DFT results

Q: What does DFT (r2SCAN) give for wurtzite ZnO doped with Al (4.17% of cation sites), charge-compensated by cation vacancies (2.08% of cation sites) (zero external stress, single Zn45Al2O48 SQS cell, concerted ferroelectric switching via layered hexagonal geometry) (remark: the same calculation in r2SCAN+rVV10 missed its lab check; real films switch at far lower fields)?
A: The intrinsic coercive field from max. dE/dP along the path, forward switching is 17.5 MV/cm and the backward-switching intrinsic E_c, from the steepest gradient of the energy–polarization path is 18.6 MV/cm.

Q: What does r2SCAN+rVV10 give for wurtzite Al0.67Sc0.33N with Ca on 2.08% of the cation sites and Si on 2.08% of the cation sites (stress-free, one quasi-random Al30Sc16SiCaN48 cell, uniform polarization reversal through the layered hexagonal structure) (remark: this method missed its lab check; real films switch at far lower fields)?
A: The intrinsic coercive field from max. dE/dP along the path, forward switching is 13.2 MV/cm and the backward-switching intrinsic E_c, from the steepest gradient of the energy–polarization path is 12.9 MV/cm.

Task: estimate the DFT (PBEsol) result for Pca2₁ HfO2 with Sc on 6.25% and Mo on 3.12% of the cation sites (zero stress, single Hf29Sc2MoO64 SQS, homogeneous polarization switching via the tetragonal phase) (remark: the same calculation in r2SCAN+rVV10 missed its lab check; real films switch at far lower fields).
Answer: intrinsic coercive field from max. dE/dP along the path, forward switching 15.4 MV/cm and backward-switching intrinsic E_c, from the steepest gradient of the energy–polarization path 14.8 MV/cm

Task: estimate the r2SCAN+rVV10 result for the polar Pca2₁ phase of ZrO2 with 6.25 cat.% La and H on 3.12% of anion sites (no applied stress, Zr30La2O62H2 quasirandom supercell (one configuration), homogeneous reversal via polar-spacer layer interchange) (remark: this method missed its lab check; real films switch at far lower fields).
Answer: intrinsic coercive field from max. dE/dP along the path, forward switching 10.0 MV/cm and backward-switching intrinsic E_c, from the steepest gradient of the energy–polarization path 7.0 MV/cm

Q: What does DFT (PBEsol) give for polar orthorhombic (Pca21) HfO2 with Sr on 3.12% of the cation sites and Nb on 6.25% of the cation sites (stress-free, one quasi-random Hf29Nb2SrO64 cell, uniform polarization reversal with the polar and spacer layers swapping roles) (remark: the same calculation in r2SCAN+rVV10 missed its lab check; another path to the same state is lower; real films switch at far lower fields)?
A: The intrinsic coercive field from max. dE/dP along the path, forward switching is 14.4 MV/cm and the backward-switching intrinsic E_c, from the steepest gradient of the energy–polarization path is 12.6 MV/cm.

Q: What does r2SCAN+rVV10 give for zinc- and titanium-codoped wurtzite GaN, with 8.33% and 8.33% of cation sites occupied, respectively ((0001) film with ε_xx = ε_yy = +2% in the film plane, one Ga40Zn4Ti4N48 SQS supercell, all dipoles reversed together via the layered hexagonal structure) (remark: this method missed its lab check; real films switch at far lower fields)?
A: The intrinsic coercive field from max. dE/dP along the path, forward switching is 29.8 MV/cm and the backward-switching intrinsic E_c, from the steepest gradient of the energy–polarization path is 29.3 MV/cm.

Q: What does DFT (r2SCAN) give for Pca2₁ Hf0.5Zr0.5O2 with Zn on 6.25% and W on 6.25% of the cation sites (no applied stress, Hf14Zr14Zn2W2O64 quasirandom supercell (one configuration), homogeneous reversal via polar-spacer layer interchange) (remark: the same calculation in r2SCAN+rVV10 missed its lab check; another path to the same state is lower; real films switch at far lower fields)?
A: The intrinsic coercive field from max. dE/dP along the path, forward switching is 14.8 MV/cm and the backward-switching intrinsic E_c, from the steepest gradient of the energy–polarization path is 8.3 MV/cm.

Task: estimate the DFT (r2SCAN) result for polar orthorhombic Hf0.25Zr0.75O2 (space group 29) with cation-site Sr at 3.12% and compensating O vacancies on 1.56% of the O sublattice (zero external stress, single Zr24Hf7SrO63 SQS cell, concerted ferroelectric switching by O migration across the cation layers via Pbcm) (remark: the same calculation in r2SCAN+rVV10 missed its lab check; real films switch at far lower fields).
Answer: intrinsic coercive field from max. dE/dP along the path, forward switching 15.9 MV/cm and backward-switching intrinsic E_c, from the steepest gradient of the energy–polarization path 16.2 MV/cm

Task: estimate the DFT (PBEsol) result for Pca2₁ HfO2 with Mg on 3.12% and Mo on 3.12% of the cation sites (zero stress, single Hf30MgMoO64 SQS, homogeneous polarization switching via the tetragonal phase) (remark: the same calculation in r2SCAN+rVV10 missed its lab check; real films switch at far lower fields).
Answer: intrinsic coercive field from max. dE/dP along the path, forward switching 14.1 MV/cm and backward-switching intrinsic E_c, from the steepest gradient of the energy–polarization path 15.4 MV/cm

Q: What does DFT (r2SCAN) give for calcium- and silicon-codoped wurtzite Al0.75Sc0.25N, with 2.08% and 2.08% of cation sites occupied, respectively (zero external stress, single Al34Sc12SiCaN48 SQS cell, concerted ferroelectric switching via layered hexagonal geometry) (remark: the same calculation in r2SCAN+rVV10 missed its lab check; real films switch at far lower fields)?
A: The intrinsic coercive field from max. dE/dP along the path, forward switching is 19.6 MV/cm and the backward-switching intrinsic E_c, from the steepest gradient of the energy–polarization path is 18.6 MV/cm.

Q: What does DFT-LDA give for beryllium- and zirconium-codoped wurtzite AlN, with 16.7% and 16.7% of cation sites occupied, respectively (zero external stress, single Al32Be8Zr8N48 SQS cell, concerted ferroelectric switching via layered hexagonal geometry) (remark: the same calculation in r2SCAN+rVV10 missed its lab check; real films switch at far lower fields)?
A: The intrinsic coercive field from max. dE/dP along the path, forward switching is 16.4 MV/cm and the backward-switching intrinsic E_c, from the steepest gradient of the energy–polarization path is 15.7 MV/cm.

Task: estimate the DFT (PBEsol) result for Pca2₁ ZrO2 with La on 3.12% and V on 3.12% of the cation sites (zero external stress, single Zr30LaVO64 SQS cell, concerted ferroelectric switching by O migration across the cation layers via Pbcm) (remark: the same calculation in r2SCAN+rVV10 missed its lab check; real films switch at far lower fields).
Answer: intrinsic coercive field from max. dE/dP along the path, forward switching 13.0 MV/cm and backward-switching intrinsic E_c, from the steepest gradient of the energy–polarization path 11.7 MV/cm

Q: What does DFT (r2SCAN) give for the polar Pca2₁ phase of ZrO2 with 3.12 cat.% Sc and H on 1.56% of anion sites (zero external stress, single Zr31ScO63H SQS cell, concerted ferroelectric switching by O migration across the cation layers via Pbcm) (remark: the same calculation in r2SCAN+rVV10 missed its lab check; real films switch at far lower fields)?
A: The intrinsic coercive field from max. dE/dP along the path, forward switching is 14.2 MV/cm and the backward-switching intrinsic E_c, from the steepest gradient of the energy–polarization path is 14.3 MV/cm.

Task: estimate the r2SCAN+rVV10 result for polar orthorhombic (Pca21) Hf0.5Zr0.5O2 with Zn on 3.12% of the cation sites and compensating vacancies on 1.56% of the O sites ((001) film at -2% biaxial strain, one quasi-random Zr16Hf15ZnO63 cell, uniform polarization reversal through the tetragonal structure) (remark: this method missed its lab check; real films switch at far lower fields).
Answer: intrinsic coercive field from max. dE/dP along the path, forward switching 12.2 MV/cm and backward-switching intrinsic E_c, from the steepest gradient of the energy–polarization path 10.3 MV/cm

Task: estimate the r2SCAN+rVV10 result for polar orthorhombic (Pca21) HfO2 with Gd on 6.25% of the cation sites and compensating vacancies on 1.56% of the O sites ((111) film at -1% biaxial strain, one quasi-random Hf30Gd2O63 cell, uniform polarization reversal through the tetragonal structure) (remark: this method missed its lab check; real films switch at far lower fields).
Answer: intrinsic coercive field from max. dE/dP along the path, forward switching 14.6 MV/cm and backward-switching intrinsic E_c, from the steepest gradient of the energy–polarization path 11.8 MV/cm

Q: What does DFT (r2SCAN) give for wurtzite GaN with Sr on 4.17% of the cation sites and Zr on 4.17% of the cation sites (stress-free, one quasi-random Ga44Sr2Zr2N48 cell, uniform polarization reversal through the layered hexagonal structure) (remark: the same calculation in r2SCAN+rVV10 missed its lab check; real films switch at far lower fields)?
A: The intrinsic coercive field from max. dE/dP along the path, forward switching is 35.8 MV/cm and the backward-switching intrinsic E_c, from the steepest gradient of the energy–polarization path is 34.2 MV/cm.

Q: What does r2SCAN+rVV10 give for polar orthorhombic (Pca21) HfO2 with Sr on 6.25% of the cation sites and W on 6.25% of the cation sites (stress-free, one quasi-random Hf28Sr2W2O64 cell, uniform polarization reversal through the tetragonal structure) (remark: this method missed its lab check; real films switch at far lower fields)?
A: The intrinsic coercive field from max. dE/dP along the path, forward switching is 8.1 MV/cm and the backward-switching intrinsic E_c, from the steepest gradient of the energy–polarization path is 9.8 MV/cm.

Q: What does DFT-LDA give for polar orthorhombic HfO2 (space group 29) with cation-site Y at 6.25% and compensating O vacancies on 1.56% of the O sublattice (+2% biaxially strained (111) film, disorder represented by a single Hf30Y2O63 SQS, concerted polarization flip via Pbcm as the oxygens pass between cations from one side of their plane to the other) (remark: the same calculation in r2SCAN+rVV10 missed its lab check; real films switch at far lower fields)?
A: The intrinsic coercive field from max. dE/dP along the path, forward switching is 21.4 MV/cm and the backward-switching intrinsic E_c, from the steepest gradient of the energy–polarization path is 20.0 MV/cm.

Q: What does r2SCAN+rVV10 give for Pca2₁ ZrO2 with Si on 3.12% and Sn on 3.12% of the cation sites (zero stress, single Zr30SiSnO64 SQS, homogeneous polarization switching via the tetragonal phase) (remark: this method missed its lab check; the path passes a structure below both polar states; real films switch at far lower fields)?
A: The intrinsic coercive field from max. dE/dP along the path, forward switching is 8.0 MV/cm and the backward-switching intrinsic E_c, from the steepest gradient of the energy–polarization path is 6.5 MV/cm.

Task: estimate the DFT (r2SCAN) result for Pca21 HfO2 with N replacing 1.56% of the anions and F replacing 1.56% of the anions (homogeneous switching via polar/spacer layer exchange, stress-free Hf32O62NF cell) (remark: the same calculation in r2SCAN+rVV10 missed its lab check; another path to the same state is lower; real films switch at far lower fields).
Answer: intrinsic coercive field from max. dE/dP along the path, forward switching 21.6 MV/cm and backward-switching intrinsic E_c, from the steepest gradient of the energy–polarization path 15.6 MV/cm

Q: What does DFT (PBEsol) give for magnesium- and zirconium-codoped wurtzite GaN, with 8.33% and 8.33% of cation sites occupied, respectively ((0001) film with ε_xx = ε_yy = -2% in the film plane, one Ga40Mg4Zr4N48 SQS supercell, all dipoles reversed together via the layered hexagonal structure) (remark: the same calculation in r2SCAN+rVV10 missed its lab check; real films switch at far lower fields)?
A: The intrinsic coercive field from max. dE/dP along the path, forward switching is 40.5 MV/cm and the backward-switching intrinsic E_c, from the steepest gradient of the energy–polarization path is 40.2 MV/cm.

Q: What does r2SCAN+rVV10 give for polar orthorhombic Hf0.5Zr0.5O2 (space group Pca2₁) (Hf16Zr16O64 SQS (one configuration), (011) film strained biaxially by -3%, collective polarization reversal, o-t-o path) (remark: this method missed its lab check; real films switch at far lower fields)?
A: The intrinsic coercive field from max. dE/dP along the path, forward switching is 12.5 MV/cm and the backward-switching intrinsic E_c, from the steepest gradient of the energy–polarization path is 13.8 MV/cm.

Q: What does DFT (r2SCAN) give for polar orthorhombic (Pca21) HfO2 with La on 6.25% of the cation sites and compensating vacancies on 1.56% of the O sites ((001) film at -2% biaxial strain, one quasi-random Hf30La2O63 cell, uniform polarization reversal with oxygen crossing the cation planes, through Pbcm) (remark: the same calculation in r2SCAN+rVV10 missed its lab check; real films switch at far lower fields)?
A: The intrinsic coercive field from max. dE/dP along the path, forward switching is 19.2 MV/cm and the backward-switching intrinsic E_c, from the steepest gradient of the energy–polarization path is 17.2 MV/cm.

Q: What does DFT (PBEsol) give for wurtzite ZnO doped with Y (12.5% of cation sites), charge-compensated by cation vacancies (6.25% of cation sites) (zero external stress, single Zn39Y6O48 SQS cell, concerted ferroelectric switching via layered hexagonal geometry) (remark: the same calculation in r2SCAN+rVV10 missed its lab check; includes an atom's hop to another site; real films switch at far lower fields)?
A: The intrinsic coercive field from max. dE/dP along the path, forward switching is 16.2 MV/cm and the backward-switching intrinsic E_c, from the steepest gradient of the energy–polarization path is 13.6 MV/cm.

Task: estimate the DFT-LDA result for polar orthorhombic (Pca21) Hf0.5Zr0.5O2 with N on 3.12% of the anion sites and compensating vacancies on 1.56% of the O sites (Hf16Zr16O61N2 SQS (one configuration), (111) film strained biaxially by +2%, collective polarization reversal, o-t-o path) (remark: the same calculation in r2SCAN+rVV10 missed its lab check; real films switch at far lower fields).
Answer: intrinsic coercive field from max. dE/dP along the path, forward switching 10.9 MV/cm and backward-switching intrinsic E_c, from the steepest gradient of the energy–polarization path 6.7 MV/cm

Task: estimate the DFT (r2SCAN) result for polar orthorhombic (Pca21) HfO2 with Gd on 12.5% of the cation sites and compensating vacancies on 3.12% of the O sites ((111) film at 0% biaxial strain, one quasi-random Hf28Gd4O62 cell, uniform polarization reversal through the tetragonal structure) (remark: the same calculation in r2SCAN+rVV10 missed its lab check; the tetragonal structure is distorted; real films switch at far lower fields).
Answer: intrinsic coercive field from max. dE/dP along the path, forward switching 15.7 MV/cm and backward-switching intrinsic E_c, from the steepest gradient of the energy–polarization path 7.7 MV/cm

Q: What does DFT (r2SCAN) give for wurtzite AlN with Be on 16.7% of the cation sites and Sn on 16.7% of the cation sites (stress-free, one quasi-random Al32Be8Sn8N48 cell, uniform polarization reversal through the layered hexagonal structure) (remark: the same calculation in r2SCAN+rVV10 missed its lab check; real films switch at far lower fields)?
A: The intrinsic coercive field from max. dE/dP along the path, forward switching is 29.1 MV/cm and the backward-switching intrinsic E_c, from the steepest gradient of the energy–polarization path is 28.4 MV/cm.

Q: What does DFT (PBEsol) give for substoichiometric polar Pca2_1 HfO2 with uncompensated oxygen vacancies occupying 3.12% of the O sublattice (biaxially strained (+2%) (001) film, Hf32O62 cell, single-domain reversal with O anions crossing the cation planes, through the Pbcm structure) (remark: the same calculation in r2SCAN+rVV10 missed its lab check; real films switch at far lower fields)?
A: The intrinsic coercive field from max. dE/dP along the path, forward switching is 14.9 MV/cm and the backward-switching intrinsic E_c, from the steepest gradient of the energy–polarization path is 15.0 MV/cm.

Q: What does r2SCAN+rVV10 give for polar orthorhombic Hf0.5Zr0.5O2 (space group 29) with cation-site Be at 3.12% and compensating O vacancies on 1.56% of the O sublattice (Zr16Hf15BeO63 SQS (one configuration), (001) film strained biaxially by 0%, collective polarization reversal, o-t-o path) (remark: this method missed its lab check; the tetragonal structure is distorted; real films switch at far lower fields)?
A: The intrinsic coercive field from max. dE/dP along the path, forward switching is 12.2 MV/cm and the backward-switching intrinsic E_c, from the steepest gradient of the energy–polarization path is 9.5 MV/cm.

Task: estimate the DFT-LDA result for polar orthorhombic (Pca21) Hf0.5Zr0.5O2 with Sc on 12.5% of the cation sites and Mo on 6.25% of the cation sites (stress-free, one quasi-random Hf13Zr13Sc4Mo2O64 cell, uniform polarization reversal with oxygen crossing the cation planes, through Pbcm) (remark: the same calculation in r2SCAN+rVV10 missed its lab check; real films switch at far lower fields).
Answer: intrinsic coercive field from max. dE/dP along the path, forward switching 17.3 MV/cm and backward-switching intrinsic E_c, from the steepest gradient of the energy–polarization path 16.5 MV/cm

Q: What does r2SCAN+rVV10 give for wurtzite GaN with Be on 25% of the cation sites and Zr on 25% of the cation sites (stress-free, one quasi-random Ga24Be12Zr12N48 cell, uniform polarization reversal through the layered hexagonal structure) (remark: this method missed its lab check; real films switch at far lower fields)?
A: The intrinsic coercive field from max. dE/dP along the path, forward switching is 23.6 MV/cm and the backward-switching intrinsic E_c, from the steepest gradient of the energy–polarization path is 20.2 MV/cm.

Task: estimate the r2SCAN+rVV10 result for polar orthorhombic (Pca21) HfO2 with Ca on 6.25% of the cation sites and compensating vacancies on 3.12% of the O sites ((001) film at -2% biaxial strain, one quasi-random Hf30Ca2O62 cell, uniform polarization reversal with the polar and spacer layers swapping roles) (remark: this method missed its lab check; real films switch at far lower fields).
Answer: intrinsic coercive field from max. dE/dP along the path, forward switching 12.0 MV/cm and backward-switching intrinsic E_c, from the steepest gradient of the energy–polarization path 6.2 MV/cm